Compound, Case, Method, Remark, Result
clean Ru(0001), "reaction Ru(tmm)(CO)3 → Ru(tmm)(CO)2* + CO* (Ru(tmm)(CO)3 = tricarbonyl(trimethylenemethane)ruthenium) at a full inhibitor layer of p-toluidine (bound by toluidine → C7H8N* + ½ H2; 1.9 per nm²), less one molecule per cell,, 1.57 nm² cell, gas at 10 Pa", transition-state theory on r2SCAN+rVV10, not checked against measurements; an unconfirmed saddle; with estimated vibrations, "Arrhenius activation energy of the reaction from the adsorbed state (250 °C) 0.63 eV; log10 of the prefactor of the reaction from the adsorbed state in s⁻¹ (250 °C) 13.1; log10 of the rate constant of the reaction from the adsorbed state in s⁻¹ (250 °C) 7.0; log10 of the reverse rate constant in s⁻¹ (250 °C) 6.7; log10 of the forward rate per site in s⁻¹, ignoring the reverse reaction (250 °C) 4.2"
amorphous SiO2 with 4.1 OH per nm², "dicarbonyl(cyclopentadienyl)cobalt adsorbed on a full inhibitor layer of acetic acid (bound by AcOH + OH* → C2H3O2* + H2O; 3.4 per nm²), less one molecule per cell,, 1.45 nm² cell", transition-state theory on optB88-vdW//r2SCAN+rVV10, not checked against measurements; one patch of a glass that a learned potential made; the slab has a lower form; with estimated vibrations, Arrhenius activation energy of molecular desorption (250 °C) 0.70 eV; log10 of the rate constant of molecular desorption in s⁻¹ (150 °C) 8.8; log10 of the rate constant of molecular desorption in s⁻¹ (250 °C) 10.4; log10 of the rate constant of molecular desorption in s⁻¹ (350 °C) 11.5
amorphous HfO2 with 6.7 OH/nm², "tris(cyclopentadienyl)lanthanum adsorbed, 1.19 nm² cell", transition-state theory on r2SCAN+rVV10, not checked against measurements; one patch of a glass that a learned potential made, Arrhenius activation energy of molecular desorption (250 °C) 1.51 eV; log10 of the prefactor of molecular desorption in s⁻¹ (250 °C) 18.6; log10 of the rate constant of molecular desorption in s⁻¹ (150 °C) 0.6; log10 of the rate constant of molecular desorption in s⁻¹ (250 °C) 4.0; log10 of the rate constant of molecular desorption in s⁻¹ (350 °C) 6.4; log10 of the rate constant of molecular desorption in s⁻¹ (450 °C) 8.0
bare W(110), "reaction Mo(NMe2)4 → Mo(NMe2)3* + NMe2* (Mo(NMe2)4 = tetrakis(dimethylamido)molybdenum) at a full inhibitor layer of aniline (bound by aniline → C6H6N* + ½ H2; 2.7 per nm²), less one molecule per cell,, 1.48 nm² cell", r2SCAN+rVV10, -, Bader charge of the reacting W atom at the transition state 0.36 e; Bader charge of the reacting Mo atom at the transition state 1.45 e; Bader charge of the reacting N atom at the transition state -1.19 e